{"formula": "Ti2CuAl5", "sg": "Cmmm", "xc": "optB88-vdW", "formation energy [eV per atom]": -0.4}
{"formula": "BiYO3", "sg": "R-3", "case": "at 2 GPa", "xc": "r2SCAN", "static dielectric constant": 26}
{"formula": "ordered Mg0.8Hg0.2S", "sg": "R3m", "xc": "r2SCAN", "remark": "doubtful", "lattice thermal conductivity along the c axis at 300 K [W/(m K)]": 0.955}
{"formula": "CoCu2Sn2", "sg": "P-6m2", "xc": "HSE12s", "computed band gap [eV]": 0.0}
{"formula": "Ga5NP4", "sg": "I-4", "xc": "PBEsol", "static dielectric constant": 13}
{"formula": "AgScOSe", "sg": "P4/nmm", "xc": "rMS-RPBEl", "remark": "doubtful: it includes the strain energy of another functional's geometry", "formation energy [eV per atom]": -1.7}
{"formula": "ordered SrS0.8Se0.2", "sg": "C2/m", "xc": "r2SCAN", "static dielectric constant": 11}
{"formula": "Hf2ZrTi3N6", "sg": "C2/m", "case": "at 9 GPa", "xc": "PBEsol", "lowest optical phonon at the zone centre (negative if imaginary) [cm⁻¹]": 113.7}
{"formula": "InPd2Sr", "sg": "P63/mmc", "case": "-1% uniaxial strain along [11-20]", "xc": "r2SCAN", "density of states within about 0.2 eV of the Fermi level [states/eV per atom]": 0.457, "energy relative to the unstrained cell [meV/atom]": 0.370, "uniaxial stress, positive in tension [GPa]": -0.670}
{"formula": "BeMgGe2Sb4", "sg": "I-4", "xc": "revTPSS", "remark": "doubtful: it includes the strain energy of another functional's geometry", "formation energy [eV per atom]": 0.0}
{"formula": "In2Mn", "sg": "P4/mmm", "xc": "r2SCAN", "volume [Å³ per atom]": 23}
{"formula": "BaSrCu3O5", "sg": "Amm2", "case": "-3% biaxial strain in the (001) plane, other dimensions held", "xc": "r2SCAN", "remark": "without LO-TO splitting", "highest zone-center phonon frequency [cm⁻¹]": 615}